Calculated properties

Crystal	Case	Method	Remark	Result
amorphous Si3N4 (4.3 NH2 and 4.3 NH per nm²) with MoF6 chemisorbed at a surface N-H site as N-MoF5* after loss of HF	reaction MoF5* + H2 → MoHF4* + HF, in-plane cell area 1.16 nm², pressure of the gas 10 Pa	transition-state theory on rev-vdW-DF2//r2SCAN+rVV10	not checked against measurements; its edge-sharing tetrahedra may be unusually reactive; one patch of a glass that a learned potential made; the precursor's own reaction is doubtful; the saddle may be that of another motion; the slab has a lower form	Arrhenius activation energy for reaction from the adsorbed state (250 °C) 1.03 eV; common logarithm of the forward reaction rate coefficient (per second, from the adsorbed state) at 250 °C -0.7; log10(k_−1/s⁻¹) for the reverse step at 250 °C 11.6; log10 of the reactive sticking probability at 250 °C -14.8
bare Cu(111) slab	reaction [C4H9S]* + AlCl3 → Cl* + [C4H9S]AlCl2* at a full inhibitor layer of butanethiol (bound by BuSH → C4H9S* + ½ H2; 6.1 per nm²), less one molecule per cell,, in-plane cell area 1.48 nm², pressure of the gas 10 Pa	transition-state theory on rev-vdW-DF2//r2SCAN+rVV10	not checked against measurements; from a constrained structure, not a true saddle; the top may be a constrained point on the way into the layer; with estimated vibrations	Arrhenius activation energy for reaction from the adsorbed state (250 °C) 0.38 eV; common logarithm of the forward reaction rate coefficient (per second, from the adsorbed state) at 250 °C 8.4; log10(k_−1/s⁻¹) for the reverse step at 250 °C 5.1; log10 of the forward rate per site in s⁻¹ at 250 °C, ignoring the reverse reaction 0.1
OH-terminated amorphous TiO2 (4.1 OH nm⁻²)	reaction O-H* + MoO2(acac)2 → O-MoO2(acac)* + Hacac (MoO2(acac)2 = bis(acetylacetonato)dioxomolybdenum), in-plane cell area 1.46 nm², pressure of the gas 10 Pa	transition-state theory on optB88-vdW//r2SCAN+rVV10	r2SCAN+rVV10 missed its lab check on sticking probabilities; a lower path may exist; a lower, reacted state exists; one patch of a glass that a learned potential made; the saddle may be that of another motion; with estimated vibrations	Arrhenius activation energy for reaction from the adsorbed state (250 °C) 0.83 eV; common logarithm of the forward reaction rate coefficient (per second, from the adsorbed state) at 250 °C 4.9; log10(k_−1/s⁻¹) for the reverse step at 250 °C 5.1; log10 of the reactive sticking probability at 250 °C 0.0
amorphous HfO2 with 6.7 OH per nm²	reaction O-H* + Hf(NMe2)4 → O-Hf(NMe2)3* + HNMe2 (Hf(NMe2)4 = tetrakis(dimethylamido)hafnium) at a full inhibitor layer of butylamine (bound by BuNH2 + OH* → C4H10N* + H2O; 4.2 per nm²), 1.19 nm² cell, gas at 10 Pa	transition-state theory on rev-vdW-DF2//r2SCAN+rVV10	not checked against measurements; a surface atom is drawn up, over an unknown barrier; an unconfirmed saddle; one patch of a glass that a learned potential made; with estimated vibrations	Arrhenius activation energy for reaction from the adsorbed state (250 °C) 2.53 eV; common logarithm of the forward reaction rate coefficient (per second, from the adsorbed state) at 250 °C -14.5; log10(k_−1/s⁻¹) for the reverse step at 250 °C 10.8; log10 of the reactive sticking probability at 250 °C -28.5
bare Ru(0001) slab	reaction Mo(NMe2)4 → C8H23MoN4* + H* (by C-H scission; Mo(NMe2)4 = tetrakis(dimethylamido)molybdenum), in-plane cell area 1.01 nm², pressure of the gas 10 Pa	transition-state theory on optB88-vdW//r2SCAN+rVV10	r2SCAN+rVV10 missed its lab check on sticking probabilities; crowded by its periodic images	Arrhenius activation energy for reaction from the adsorbed state (250 °C) 0.28 eV; common logarithm of the forward reaction rate coefficient (per second, from the adsorbed state) at 250 °C 10.3; log10(k_−1/s⁻¹) for the reverse step at 250 °C 4.7; log10 of the reactive sticking probability at 250 °C 0.0
OH-terminated amorphous SiO2 (4.1 OH nm⁻²)	reaction O-H* + SiMe(NMe2)3 → O-SiMe(NMe2)2* + HNMe2 (SiMe(NMe2)3 = tris(dimethylamino)(methyl)silane), in-plane cell area 1.45 nm², pressure of the gas 10 Pa	transition-state theory on HSE06-D3(BJ)//r2SCAN+rVV10	r2SCAN+rVV10 missed its lab check on sticking probabilities; one patch of a glass that a learned potential made; the slab has a lower form	Arrhenius activation energy for reaction from the adsorbed state (250 °C) 0.93 eV; common logarithm of the forward reaction rate coefficient (per second, from the adsorbed state) at 250 °C 3.1; log10(k_−1/s⁻¹) for the reverse step at 250 °C -1.8; log10 of the reactive sticking probability at 250 °C -5.9
amorphous Al2O3 with 7.2 OH per nm²	reaction O-H* + Mo(NtBu)2(NMe2)2 → O-Mo(NtBu)2(NMe2)* + HNMe2 (Mo(NtBu)2(NMe2)2 = bis(tert-butylimido)bis(dimethylamido)molybdenum) at a full inhibitor layer of (dimethylamino)trimethylsilane (bound by SiMe3(NMe2) + H* → SiC3H9* + C2H7N; 2.7 per nm²), less one molecule per cell,, 1.11 nm² cell, gas at 10 Pa	transition-state theory on HSE06-D3(BJ)//r2SCAN+rVV10	not checked against measurements; crowded by its periodic images; from a constrained structure, not a true saddle; one patch of a glass that a learned potential made; the slab has a lower form; the true top may be higher; with estimated vibrations	Arrhenius activation energy for reaction from the adsorbed state (250 °C) 0.87 eV; common logarithm of the forward reaction rate coefficient (per second, from the adsorbed state) at 250 °C 1.8
bare Mo(110) slab	reaction [CH3S]* + MoCl5 → Cl* + [CH3S]MoCl4 at a full inhibitor layer of methanethiol (bound by MeSH → CH3S* + ½ H2; 7.8 per nm²), in-plane cell area 1.54 nm², pressure of the gas 10 Pa	transition-state theory on optB88-vdW//r2SCAN+rVV10	not checked against measurements; each molecule is taken to wait as the bound ion; from a constrained structure, not a true saddle; the adsorbed precursor is ionized, so this holds only at about one per cell; with estimated vibrations	Arrhenius activation energy for reaction from the adsorbed state (400 °C) 2.14 eV; common logarithm of the forward reaction rate coefficient (per second, from the adsorbed state) at 400 °C -4.1
AlN(0001), with NH2 on three in four of the top Al atoms and NH3 on the rest	reaction N-H* + Ru(EtCp)(NC4H4) → N-Ru(EtCp)* + pyrrole (Ru(EtCp)(NC4H4) = (ethylcyclopentadienyl)(pyrrolyl)ruthenium), 1.00 nm² cell, gas at 10 Pa	transition-state theory on rev-vdW-DF2//r2SCAN+rVV10	this method missed its lab check on sticking probabilities; a higher saddle may lie on the way; other bonds change too; the polar slab has an unscreened field	Arrhenius activation energy for reaction from the adsorbed state (250 °C) 2.15 eV; common logarithm of the forward reaction rate coefficient (per second, from the adsorbed state) at 250 °C -7.1; log10(k_−1/s⁻¹) for the reverse step at 250 °C 6.0; log10 of the reactive sticking probability at 250 °C -19.0
clean C54-TiSi2(001)	reaction [C4H9O3P]H* + MoCl5 → [C4H9O3P]MoCl4* + HCl at a full inhibitor layer of butylphosphonic acid (bound by BuPO3H2 → PC4H10O3* + H*; 3.8 per nm²), in-plane cell area 1.57 nm², pressure of the gas 10 Pa	transition-state theory on rev-vdW-DF2//r2SCAN+rVV10	not checked against measurements; each molecule is taken to wait as the bound ion; from a constrained structure, not a true saddle; the adsorbed precursor is ionized, so this holds only at about one per cell; the constraint may raise the top; the products lie above the transition state; the slab has a lower form; with estimated vibrations	Arrhenius activation energy for reaction from the adsorbed state (400 °C) 1.40 eV; common logarithm of the forward reaction rate coefficient (per second, from the adsorbed state) at 400 °C 0.2
Cu2O(100) with 5.6 bridging OH per nm² (a model of copper's native oxide)	reaction O-H* + MoOF4 → O-MoOF3* + HF, 1.43 nm² cell, gas at 10 Pa	transition-state theory on rev-vdW-DF2//r2SCAN+rVV10	this method missed its lab check on sticking probabilities; a lower path may exist; an electron probably moves on adsorption	Arrhenius activation energy for reaction from the adsorbed state (250 °C) 0.72 eV; common logarithm of the forward reaction rate coefficient (per second, from the adsorbed state) at 250 °C 6.1
bare RuO2(110) surface	reaction H2 → H* + H*, in-plane cell area 1.18 nm², pressure of the gas 10 Pa	transition-state theory on optB88-vdW//r2SCAN+rVV10	r2SCAN+rVV10 missed its lab check on barriers; its electronic state is in doubt; r2SCAN+rVV10's magnetism here may be an artefact	Arrhenius activation energy for reaction from the adsorbed state (250 °C) 0.32 eV; common logarithm of the forward reaction rate coefficient (per second, from the adsorbed state) at 250 °C 9.4; log10(k_−1/s⁻¹) for the reverse step at 250 °C 6.0; log10 of the forward rate per site in s⁻¹ at 250 °C, ignoring the reverse reaction 3.1
bare Co(0001) slab	reaction Ru(tmm)(CO)3 → C7H5O3Ru* + H* (by C-H scission; Ru(tmm)(CO)3 = tricarbonyl(trimethylenemethane)ruthenium) at a full inhibitor layer of ethanol (bound by EtOH → C2H5O* + ½ H2; 5.4 per nm²), less one molecule per cell,, in-plane cell area 1.47 nm², pressure of the gas 10 Pa	transition-state theory on rev-vdW-DF2//r2SCAN+rVV10	not checked against measurements; from a constrained structure, not a true saddle; the inhibitors move aside, over an unknown barrier; the reference layer relaxed to a lower form; the top may be a constrained point on the way into the layer; with estimated vibrations	Arrhenius activation energy for reaction from the adsorbed state (250 °C) 0.91 eV; common logarithm of the forward reaction rate coefficient (per second, from the adsorbed state) at 250 °C 2.9; log10(k_−1/s⁻¹) for the reverse step at 250 °C 8.6; log10 of the reactive sticking probability at 250 °C -11.8
bare W(110) slab	reaction Hf(NMe2)4 → C8H23HfN4* + H* (by C-H scission; Hf(NMe2)4 = tetrakis(dimethylamido)hafnium) at a full inhibitor layer of hexafluoroacetylacetone (enol) (bound by Hhfac → C5HO2F6* + ½ H2; 2.0 per nm²), in-plane cell area 1.48 nm², pressure of the gas 10 Pa	transition-state theory on r2SCAN+rVV10	not checked against measurements; the inhibitors move aside, over an unknown barrier; with estimated vibrations	Arrhenius activation energy for reaction from the adsorbed state (250 °C) 0.30 eV; log10 of the attempt frequency for reaction from the adsorbed state in s⁻¹ at 250 °C 8.5; common logarithm of the forward reaction rate coefficient (per second, from the adsorbed state) at 250 °C 5.6; log10 of the reactive sticking probability at 250 °C -4.2
native cobalt oxide, modelled as wurtzite CoO(0001) with 5.7 bridging OH/nm²	reaction O-H* + SiMe3(NMe2) → O-SiMe3* + HNMe2 (SiMe3(NMe2) = (dimethylamino)trimethylsilane), in-plane cell area 1.40 nm², pressure of the gas 10 Pa	transition-state theory on r2SCAN+rVV10	this method missed its lab check on sticking probabilities; a lower path may exist; the saddle may be that of another motion; with estimated vibrations	Arrhenius activation energy for reaction from the adsorbed state (250 °C) 0.88 eV; log10 of the attempt frequency for reaction from the adsorbed state in s⁻¹ at 250 °C 11.1; common logarithm of the forward reaction rate coefficient (per second, from the adsorbed state) at 250 °C 2.6; log10(k_−1/s⁻¹) for the reverse step at 250 °C -0.4; log10 of the reactive sticking probability at 250 °C -8.2
bare TiN(100)	reaction SiMe2(tBu)(NMe2) → C8H20NSi* + H* (by C-H scission, on the surface's metal atoms; SiMe2(tBu)(NMe2) = (tert-butyl)(dimethylamino)dimethylsilane), 1.16 nm² cell, gas at 10 Pa	transition-state theory on r2SCAN+rVV10	this method missed its lab check on sticking probabilities; with estimated vibrations	Arrhenius activation energy for reaction from the adsorbed state (250 °C) 1.67 eV; log10 of the attempt frequency for reaction from the adsorbed state in s⁻¹ at 250 °C 12.7; common logarithm of the forward reaction rate coefficient (per second, from the adsorbed state) at 250 °C -3.4; log10(k_−1/s⁻¹) for the reverse step at 250 °C 1.2; log10 of the reactive sticking probability at 250 °C -13.4
Si(100)-(2×1), with one H on each dimer atom	reaction Si-H* + Si3H8 → Si-SiH3* + SiH3(SiH3), 1.18 nm² cell, gas at 10 Pa	transition-state theory on HSE06-D3(BJ)//r2SCAN+rVV10	r2SCAN+rVV10 missed its lab check on sticking probabilities	Arrhenius activation energy for reaction from the adsorbed state (250 °C) 2.20 eV; common logarithm of the forward reaction rate coefficient (per second, from the adsorbed state) at 250 °C -8.5; log10(k_−1/s⁻¹) for the reverse step at 250 °C -9.1; log10 of the reactive sticking probability at 250 °C -20.1
hydroxylated monoclinic ZrO2(-111) with 4.5 bridging OH nm⁻²	reaction O-H* + HfCl4 → O-HfCl3* + HCl at a full inhibitor layer of bis(dimethylamino)dimethylsilane (bound by SiMe2(NMe2)2 + H* → SiC4H12N* + C2H7N; 2.3 per nm²), in-plane cell area 1.33 nm², pressure of the gas 10 Pa	transition-state theory on optB88-vdW//r2SCAN+rVV10	not checked against measurements; a higher saddle may lie on the way; from a constrained structure, not a true saddle; the reference layer relaxed to a lower form; the true top may be higher; with estimated vibrations	Arrhenius activation energy for reaction from the adsorbed state (250 °C) 2.78 eV; common logarithm of the forward reaction rate coefficient (per second, from the adsorbed state) at 250 °C -14.5; log10 of the reactive sticking probability at 250 °C -27.6